Within mBEEF, ZnHgSn2As4 (I-4) is found to have a mixing enthalpy with respect to I-42d HgSnAs<sub>2</sub> and I-42d ZnSnAs<sub>2</sub> of 5.685 meV atom⁻¹.